First-principles data

At the r2SCAN+SOC level, a (100)-oriented Au2SnBi surface (#59) (4.4 Å thin film) shows a D(E) averaged from about 0.2 eV below to about 0.2 eV above EF of 0.511 states/eV per atom.